{"compound": "HfRu3", "space_group": "Pm-3m", "method": "LDA", "electronic density of states near the Fermi level (within about 0.2 eV) [states/eV per atom]": 1.173, "mean Fermi velocity ⟨vF⟩ [10⁵ m/s]": 4.350, "maximum local spin moment [μ_B]": 0.000}
{"compound": "Ti3NiSi4", "space_group": "Pm", "system": "+1.5% uniaxial strain along [001], other dimensions held", "method": "r²SCAN", "electronic density of states near the Fermi level (within about 0.2 eV) [states/eV per atom]": 0.545}